Ca2Ni6GeC in R-3m
functional: DFT (r2SCAN)
volume: 13.9 A^3/atom

YScIrZn in #216
functional: DFT (r2SCAN)
volume: 19.2 A^3/atom

VSbO2 in #12
functional: r2SCAN+U
volume: 13.8 A^3/atom

MgPd4Pt3 in #12
functional: DFT (r2SCAN)
volume: 15.1 A^3/atom

Li5MnBr8 in #65
functional: r2SCAN+U
volume: 23.4 A^3/atom

Mg2Pd3In in #164
functional: DFT (r2SCAN)
volume: 16.3 A^3/atom

Mn2Co2RhIrAl2 in P-4m2
functional: DFT (r2SCAN)
volume: 12.7 A^3/atom

Sr5Mn4O10(CO3) in #6
functional: r2SCAN+U
volume: 12.8 A^3/atom

K2BaCeO4 in P2/m
functional: DFT (r2SCAN)
volume: 18.8 A^3/atom

LiTlPbI4 in #11
functional: r2SCAN+rVV10
volume: 37.4 A^3/atom

Ra6BiBr8 in #148
functional: r2SCAN+rVV10
volume: 43.0 A^3/atom

Ba2SrPd9 in #166
functional: DFT (r2SCAN)
volume: 20.0 A^3/atom